With r²SCAN+rVV10, we obtain for the reaction O-H* + Si2Cl6 → O-SiCl3* + SiHCl3 on methyl-functionalized amorphous SiO2 (model of SiOCH) with 2.8 Si-CH3/nm² and 1.4 OH/nm² (simulation cell cross-section 1.45 nm²) (remark: one patch of a glass that a learned potential made; the slab may have a lower form) a Si–O bond length of the newly formed bond in the product of 1.60 Å.